We ran PBEsol on V_Ti× (13-fold site) in hexagonal Ti6PtGe2 (space group P-62m) (calculated in a cell of 27 atoms) and found that its density of states within about 0.4 eV of the Fermi level is 1.109 states/eV per atom. We ran HSE06 on V_Ir× (site 1 of 2) in orthorhombic Ti3Nb3Ir2 (space group Pmm2) (calculated in a cell of 32 atoms) and found that its density of states within about 0.4 eV of the Fermi level is 0.643 states/eV per atom.